First-principles data

- bare bixbyite Y2O3(111), surface Y atom (bonded to 5 O, and to Cl of the adsorbate; 1.1 Å below the adsorbate-free surface's top heavy atom; Y-O 2.17 to 2.55 Å, Y-adsorbate Cl 2.91 Å) beside reacted HfCl4 (split into Cl3Hf (on O and Y) and Cl (on Y)), coverage 0.52 per nm²: PBEsol ΔSCF on r²SCAN+rVV10 geometries (remark: its lab check passed, but had no case like this; its calibration, in a metal, may not carry over; other products may be lower; less sure for a transition metal in a compound) core-level Y 3d5/2 binding energy (from the vacuum level of the adsorbate-free surface, calibrated to one measured line) 161.35 eV